Calculated properties

- pristine TiN (100) facet, Zn atom (bonded to Ti of the surface) of the adsorbed product of the step ZnEt* → Zn* + Et* (earlier: ZnEt2 dissociates at its bond to Et), θ = 0.86 nm⁻²: r²SCAN+rVV10 (remark: the product may have lower forms) Zn–Ti bond length to the surface 2.83 angstrom, vertical position with respect to the top non-H surface atom prior to adsorption 2.7 angstrom